When tetragonal Cu2IBr (space group P-4m2) (temperature: 300, carriers: holes, doping: 19) is calculated with r2SCAN meta-GGA, the μh (AMSET, 300 K, second-best axis) is 13 cm² V⁻¹ s⁻¹, the relative contribution of polar optical phonons to hole scattering in the pure crystal at 300 K is 93 %, the AMSET-calculated mobility at 300 K for a hole concentration of 10¹⁹ cm⁻³ is 19 cm² V⁻¹ s⁻¹, the p-type conductivity at p = 10¹⁹ cm⁻³ and 300 K (AMSET) is 30 S/cm, the figure of merit zT at 300 K and optimal hole doping, using an assumed value of κl is 0.32 and the valence-band deformation potential is 2.9 eV.

When RbKSn2O3 (space group R-3m) (temperature: 300, carriers: holes, doping: 19) is calculated with r2SCAN meta-GGA, the μh (AMSET, 300 K, second-best axis) is 40 cm² V⁻¹ s⁻¹, the relative contribution of polar optical phonons to hole scattering in the pure crystal at 300 K is 100 %, the AMSET-calculated mobility at 300 K for a hole concentration of 10¹⁹ cm⁻³ is 103 cm² V⁻¹ s⁻¹, the p-type conductivity at p = 10¹⁹ cm⁻³ and 300 K (AMSET) is 166 S/cm, the figure of merit zT at 300 K and optimal hole doping, using an assumed value of κl is 0.08 and the valence-band deformation potential is 0.4 eV.

When rhombohedral ScHI2 (space group R3m) (temperature: 300, carriers: holes, doping: 19) is calculated with r2SCAN meta-GGA, the μh (AMSET, 300 K, second-best axis) is 22 cm² V⁻¹ s⁻¹, the relative contribution of polar optical phonons to hole scattering in the pure crystal at 300 K is 76 %, the AMSET-calculated mobility at 300 K for a hole concentration of 10¹⁹ cm⁻³ is 25 cm² V⁻¹ s⁻¹, the p-type conductivity at p = 10¹⁹ cm⁻³ and 300 K (AMSET) is 40 S/cm, the figure of merit zT at 300 K and optimal hole doping, using an assumed value of κl is 0.24 and the valence-band deformation potential is 1.8 eV.

We ran r2SCAN meta-GGA on wurtsalt ZnZrN2 (space group P3m1) (temperature: 300, carriers: holes, doping: 19) and found that its μh (AMSET, 300 K, second-best axis) is 159 cm² V⁻¹ s⁻¹, its relative contribution of polar optical phonons to hole scattering in the pure crystal at 300 K is 83 %, its hole POP scattering rate at 300 K (undoped crystal) is 18.1 per ps, its AMSET-calculated mobility at 300 K for a hole concentration of 10¹⁹ cm⁻³ is 114 cm² V⁻¹ s⁻¹, its p-type conductivity at p = 10¹⁹ cm⁻³ and 300 K (AMSET) is 182 S/cm and its figure of merit zT at 300 K and optimal hole doping, using an assumed value of κl is 0.52.

When monoclinic SiBrCl (space group P21/m) (temperature: 300, carriers: holes, doping: 19) is calculated with r2SCAN meta-GGA, the μh (AMSET, 300 K, second-best axis) is 5 cm² V⁻¹ s⁻¹, the relative contribution of polar optical phonons to hole scattering in the pure crystal at 300 K is 91 %, the AMSET-calculated mobility at 300 K for a hole concentration of 10¹⁹ cm⁻³ is 17 cm² V⁻¹ s⁻¹, the p-type conductivity at p = 10¹⁹ cm⁻³ and 300 K (AMSET) is 27 S/cm, the figure of merit zT at 300 K and optimal hole doping, using an assumed value of κl is 0.27 and the valence-band deformation potential is 1.6 eV.

When pyrite-type MgSe2 (space group Pa-3) (temperature: 300, carriers: holes, doping: 19) is calculated with r2SCAN meta-GGA, the μh (AMSET, 300 K, second-best axis) is 30 cm² V⁻¹ s⁻¹, the relative contribution of polar optical phonons to hole scattering in the pure crystal at 300 K is 95 %, the hole POP scattering rate at 300 K (undoped crystal) is 64.1 per ps, the AMSET-calculated mobility at 300 K for a hole concentration of 10¹⁹ cm⁻³ is 26 cm² V⁻¹ s⁻¹, the p-type conductivity at p = 10¹⁹ cm⁻³ and 300 K (AMSET) is 41 S/cm and the figure of merit zT at 300 K and optimal hole doping, using an assumed value of κl is 0.87.

We ran AMSET (r2SCAN's bands fitted to HSE06's, with spin-orbit coupling) on γ-PdCl2 (space group P21/c) (temperature: 300, bands: hse06, carriers: holes, doping: 19) and found that its μh (AMSET, 300 K, second-best axis) is 71 cm² V⁻¹ s⁻¹, its relative contribution of polar optical phonons to hole scattering in the pure crystal at 300 K is 86 %, its hole POP scattering rate at 300 K (undoped crystal) is 13.3 per ps, its p-type conductivity at p = 10¹⁹ cm⁻³ and 300 K (AMSET) is 35 S/cm and its p-type Seebeck coefficient S (10¹⁹ cm⁻³, 300 K, AMSET) is 389 μV K⁻¹.